Calculated properties

compound & symmetry & case & functional & remark & result \\
\hline
cubic InPtZr(110) & F$\bar{4}$3m & 6.7 Å film & HSE06 & doubtful: it includes the strain energy of another functional's geometry & surface energy per unit area 1.55 J m-2 \\
orthorhombic Sn$_3$Sr$_5$ & Fmmm & neutral hydrogen interstitial, 32-atom cell, Sn-rich & r²SCAN+D3(BJ) & - & energy of formation -0.89 eV \\
tetragonal AlCu$_5$Ti$_6$ & P4mm & - & r²SCAN+rVV10 & - & N(E) within ~0.4 eV of E$_F$ 0.519 states/eV per atom \\
Mg$_2$Pd$_3$Sb & - & (11-20) film, about 9 Å thick (on the ordered crystal's own axes) & HSE06 & - & theoretical E$_g$ 0.00 eV \\
monoclinic Ge$_2$NiPd(010) & P2$_1$/m & 7.0 Å film & HSE06 & - & workfunction 4.51 eV \\
tetragonal CHfN$_2$Nb$_2$(110) & I4mm & 11.1 Å film & HSE06 & doubtful: it includes the strain energy of another functional's geometry & surface energy per unit area 1.45 J m-2 \\
orthorhombic Ga$_4$InP$_4$Sb & Imm2 & - & PET-OMat-S+D3(BJ) (machine-learned potential) & - & E$_{form}$ -0.26 eV per atom \\
trigonal Se$_6$TiZr$_2$ & P$\bar{3}$m1 & vanadium at the zirconium position, 1 in 8 & r²SCAN+D3(BJ) & doubtful: the moment doesn't fit the electron count, so bands are partly filled on this k-mesh & net spin magnetic moment per cell 1.289 Bohr magnetons; maximum local spin moment 1.547 Bohr magnetons \\
F$_3$InLi & - & (001) film, about 13 Å thick (on the ordered crystal's own axes) & r²SCAN & - & workfunction 5.50 eV \\
MgAgInSe3 & Cm & (010) surface, 8.5 Å film & HSE06 & - & valence band maximum below the vacuum level 6.37 eV \\
monoclinic Al$_9$As$_2$GeIn$_2$Sb$_{10}$ & Pm & close pair & MACE-MPA-0 (machine-learned potential) & doubtful: the cell, or its vacuum, may be too small for this result & pair association energy (negative favors association) 0.009 eV \\
Al$_5$Se$_8$ & - & (001) film, about 10 Å thick, with Te for the outermost Se & r²SCAN & doubtful & N(E) within ~0.2 eV of E$_F$ 0.230 states/eV per atom \\
trigonal H$_6$Mg$_2$Sr(11$\bar{2}$0) & P$\bar{3}$1m & 10.2 Å film & PBEsol & doubtful: the cells may differ in a second way, such as a distortion that only some of them made, so their differences needn't come from the stated change & surface energy per unit area 0.48 J m-2 \\
B-V2O5 & C2/c & Mo substituting for V, 1 in 12 & AM05 & doubtful & net spin magnetic moment per cell 0.361 Bohr magnetons; maximum local spin moment 0.130 Bohr magnetons \\
tetragonal PtSrZn(100) & P4/nmm & 10.8 Å film & r²SCAN+SOC & - & theoretical E$_g$ 0.00 eV \\
Pt$_3$S$_2$Se$_6$Sn & - & neutral selenium vacancy defect (site 2 of 6) in a sheet, 36-atom cell, from the pure elements & BEEF-vdW & doubtful: it includes the strain energy of another functional's geometry & energy of formation 1.51 eV \\
CsCl-type InRh & - & silicon at the rhodium position, 1 in 16 & r²SCAN+SOC & - & N(E) within ~0.4 eV of E$_F$ 0.458 states/eV per atom \\
Zr4GaSi & P4/mcc & (101) surface, 4.1 Å film & HSE06 & - & N(E) within ~0.2 eV of E$_F$ 1.008 states/eV per atom \\
monoclinic AuCuF$_5$ & C2/c & - & HSE06+D3(BJ) & - & theoretical widest DOS gap near the Fermi level E$_F$ 3.921 eV; theoretical energy gap between occupied and unoccupied states 3.921 eV; maximum local spin moment 0.833 Bohr magnetons \\
SnGe6STe6 & Cm & neutral Ge vacancy (site 3 of 6), 42-atom cell, from the pure elements & optPBE-vdW & doubtful: it includes the strain energy of another functional's geometry & energy of formation 0.72 eV \\
monoclinic C$_2$NTe$_3$Y$_6$ & C2/m & - & PBEsol & without LO-TO splitting & highest phonon wavenumber at q = 0 (without LO–TO splitting) 406 cm⁻¹ \\
hexagonal CSSc$_2$ & P6$_3$/mmc & antimony at the sulfur position, 1 in 8 & MS-B86bl & - & N(E) within ~0.4 eV of E$_F$ 0.117 states/eV per atom \\
rhombohedral zinc tin trioxide & R32 & neutral copper interstitial, 40-atom cell & r²SCAN & - & largest atomic shift in the host crystal 0.719 Å \\
tetragonal Sc$_4$ZnZr(110) & P4/mmm & 4.5 Å film & HISS & - & workfunction 3.03 eV \\
tetragonal FeGeHf(001) & I4/mmm & 13.1 Å film & PBEsol & - & N(E) within ~0.2 eV of E$_F$ 0.723 states/eV per atom; spin polarization ratio near the Fermi energy -29.07 %; maximum local spin moment 0.656 Bohr magnetons \\
Hf3Ti2Pt3 & P63/mcm & neutral Pt vacancy, 32-atom cell & r²SCAN & - & N(E) within ~0.4 eV of E$_F$ 0.875 states/eV per atom \\
trigonal Bi$_4$Sb$_2$Se$_3$Te$_6$ & P3m1 & neutral antisite antimony on the bismuth sublattice (site 2 of 4), 45-atom cell & HSE06+D3(BJ) & - & theoretical widest DOS gap near the Fermi level E$_F$ 0.636 eV; theoretical energy gap between occupied and unoccupied states 0.636 eV \\
monoclinic Mg$_3$SSe$_2$ & Pm & - & HSE06 & - & electron effective mass 0.23 m₀ \\
FeCoPt2 & I4/mmm & - & BEEF-vdW & - & N(E) within ~0.2 eV of E$_F$ 0.606 states/eV per atom; average Fermi velocity 4.294 10⁵ m/s; spin polarization ratio near the Fermi energy -39.29 %; maximum local spin moment 2.987 Bohr magnetons \\
VTaO4 & C2/m & - & PBEsol+DMFT & - & maximum long-time d-shell magnetic moment in the paramagnetic phase 1.929 Bohr magnetons; max. d-shell μ$_{inst}$ 2.134 Bohr magnetons \\
Mn2GeI6 & P-31m & - & LDA & not the ground state & maximum local spin moment 4.283 Bohr magnetons \\
orthorhombic Ga$_2$Hg$_3$V$_2$Zn & Fmmm & - & r²SCAN & - & average distance d$_{avg}$ from Hg to the 12 nearest atoms 2.871 Å \\